| compound | symmetry | method | remark | energy of mixing ΔE_mix (reference states: Hg3CdSe2Te2 and Hg3CdS2Te2, both in space group R3m) [meV atom⁻¹] |
|---|---|---|---|---|
| Hg6Cd2SeS3Te4 | Pm | TM | doubtful: it includes the strain energy of another functional's geometry | -2.680 |